DFT results

hexagonal GeO2, W_Ge center | r2SCAN (remark: the spin is unsure) | N_unpaired (q = +2) 0.0 | N_unpaired (q = +1) 1 | N_unpaired (q = 0) 2 | m_loc(W), q = +1, PAW-sphere projection 0.78 Bohr magnetons | m_loc(W), q = 0, PAW-sphere projection 1.60 Bohr magnetons
gas-phase reaction RhCp(CO)(PMe3) → RhCp(PMe3) + CO | a collision-limit estimate on ωB97M(2)//PBE0-D3(BJ) (remark: not checked against measurements; a ground state's spin is unsure) | log10 of an upper bound on the high-pressure rate constant in s⁻¹ at 200 °C -10.9 | log10 of an upper bound on the high-pressure rate constant in s⁻¹ at 300 °C -5.7 | log10 of an upper bound on the high-pressure rate constant in s⁻¹ at 400 °C -2.1